| Formula | Functional | Remark | E_TS − E_IS, with the adsorbed reactant as initial state [eV] |
|---|---|---|---|
| loss of H from the side group of cyclo[C(CH(CH2)(CH3))CHCC(CH3)(O)CHCH]* to the surface, giving cyclo[C(CH(CH2)2)CHCC(CH3)(O)CHCH]* + H*, on Ru(10-15) | optB88-vdW//rev-vdW-DF2 | the same calculation in rev-vdW-DF2 missed its lab check | 0.91 |
| the reaction BHCl* → BCl* + H* on Mo(321) | optB88-vdW//rev-vdW-DF2 | the same calculation in rev-vdW-DF2 missed its lab check | 0.32 |